ScAgP2Se6 (P-31c), sheet, 3 layers by rVV10 → theoretical lowest direct bandgap 1.542 eV
BaAu2SnS4 (I222, orthorhombic), (010) slab, 11.5 Å film by HSE → theoretical lowest direct bandgap 2.483 eV
Al2Te3 (Cc, monoclinic) by sX-LDA → theoretical lowest direct bandgap 1.951 eV [expt.: Al2Te3 (hexagonal, P63mc): band gap 2.3 eV]
Mg2GeO4 (Pbam, orthorhombic), (010) slab, 9.0 Å film by MS-PBEl → theoretical lowest direct bandgap 3.601 eV [expt.: Mg2GeO4 (spinel, Fd-3m): optical gap 5.1 eV (film, spectroscopic ellipsometry)]
Cu2CdGeSeTe3 (Cm, monoclinic), (010) slab, 4.3 Å film by GGA-PBEsol → theoretical lowest direct bandgap 1.081 eV
HfPt2O6 (P-31m, trigonal), (11-20) slab, 10.4 Å film by HISS → theoretical lowest direct bandgap 2.448 eV
Pb2ZnO2Cl2 (C2/m, monoclinic), 2D slab, 2 layers by HSE → theoretical lowest direct bandgap 3.814 eV
YAgSe2 (P-3m1, trigonal), (10-10) slab, 13.9 Å film by HSE → theoretical lowest direct bandgap 1.827 eV
InGaAl2P4 (I-42m), (100) surface, 8.4 Å film by r2SCAN+rVV10 → theoretical lowest direct bandgap 1.273 eV
Hg2Zn3S4Se (Cm), (010) surface, 5.9 Å film by r2SCAN+D4 → theoretical lowest direct bandgap 1.914 eV
KCuCl2 (R-3m, rhombohedral) by r²SCAN → theoretical lowest direct bandgap 3.551 eV
CaTiF6 (C2/m, monoclinic), (100) slab, 8.2 Å film by GGA-PBEsol → theoretical lowest direct bandgap 4.861 eV